Formula, Case, Theory, Remark, "log10 k_fwd (k_fwd in s⁻¹, adsorbed reactant) at 250 °C"
amorphous HfO2 with 6.7 OH/nm², "reaction Hf(NMe2)4 → HfC8H24N4(H)* (in which the surface's O-H bond parts, with what it took from the surface in brackets; Hf(NMe2)4 = tetrakis(dimethylamido)hafnium) at a full inhibitor layer of butanoic acid (bound by nPrCOOH + OH* → C4H7O2* + H2O; 5.0 per nm²), cell footprint 1.19 nm², gas pressure set to 10 Pa", transition-state theory on HSE06-D3(BJ)//r2SCAN+rVV10, "not checked against measurements; a higher saddle may lie on the way; a surface atom is drawn up, over an unknown barrier; an unconfirmed saddle; one patch of a glass that a learned potential made; with estimated vibrations", -24.0